Simulation summary

Task: estimate the WC result for a neutral zirconium-on-iridium antisite in tetragonal Zr$_{4}$IrGa (#97) (24-atom cell).
Answer: D(E) averaged from about 0.4 eV below to about 0.4 eV above E$_{F}$ 1.107 states/eV per atom

Task: estimate the r2SCAN+SOC result for orthorhombic MoSi$_{2}$ (#62).
Answer: D(E) averaged from about 0.4 eV below to about 0.4 eV above E$_{F}$ 0.098 states/eV per atom

Q: What does r2SCAN give for scandium substituting for titanium in monoclinic TiPd$_{2}$Au$_{4}$ (#12) (1 in 4)?
A: The D(E) averaged from about 0.4 eV below to about 0.4 eV above E$_{F}$ is 0.476 states/eV per atom.

Q: What does PBEsol give for a neutral aluminum-on-cobalt antisite (site 2 of 3) in orthorhombic NbCoAl (#38) (36-atom cell)?
A: The D(E) averaged from about 0.4 eV below to about 0.4 eV above E$_{F}$ is 0.870 states/eV per atom.

Q: What does PBEsol give for germanium substituting for silicon (next to 9 Si, 4 Ti and 1 W) in orthorhombic Ti$_{3}$WSi$_{8}$ (#21) (1 in 16)?
A: The D(E) averaged from about 0.4 eV below to about 0.4 eV above E$_{F}$ is 0.343 states/eV per atom.

Task: estimate the r2SCAN result for orthorhombic BaPtGaPbGe (#39).
Answer: D(E) averaged from about 0.4 eV below to about 0.4 eV above E$_{F}$ 0.372 states/eV per atom, G$_{Hill}$ 32.36 GPa, Young's modulus (Voigt–Reuss–Hill average) 83.34 GPa, polycrystalline Poisson's ratio ν (Hill average) 0.288, longitudinal wave velocity of the polycrystalline aggregate 3.419 km/s and isotropic aggregate V$_{S}$ 1.867 km/s

Task: estimate the PBEsol result for indium substituting for palladium in tetragonal SrRhPdP$_{2}$ (#119) (1 in 5).
Answer: D(E) averaged from about 0.4 eV below to about 0.4 eV above E$_{F}$ 0.557 states/eV per atom

Q: What does HSE12s give for a neutral C interstitial in Ag2In (Pnma) (24-atom cell)?
A: The D(E) averaged from about 0.4 eV below to about 0.4 eV above E$_{F}$ is 0.237 states/eV per atom.